Simulation summary

a-SiO_x with x = 1.5 (simulation cell: Si44O66), one NH3 molecule by rev-vdW-DF2 on r2SCAN+rVV10 geometries (remark: not checked against measurements; the glass is a bond-switching model) → energy of solution at the energetically preferred site (w.r.t. the free gas, negative means bound, median of 5 model cells) -0.61 eV